Calculated properties

Formula; Symmetry; Theory; Result
Sr2MgWN4; Pmmn; r2SCAN shifted to the HSE06 gap; "long-wavelength refractive index 2.26; clamped-ion dielectric permittivity ε(∞) 5.12; refractive index at a wavelength of 589 nm 2.36; double refraction at long wavelengths 0.046; birefringence (λ = 589 nm) 0.058; direct absorption onset at α = 1 μm⁻¹ 2.89 eV"
C8H15ClN2O; P-1; r2SCAN+rVV10; "electron density-of-states effective mass 6.7 m_e; effective DOS Nc (T = 300 K) 4.3e+20 cm⁻³; ΔE to next CB 0.09 eV; mh 5.0 m_e; valence-band density-of-states effective mass 7.3 m_e; effective density of states at the valence band edge at 300 K 4.9e+20 cm⁻³"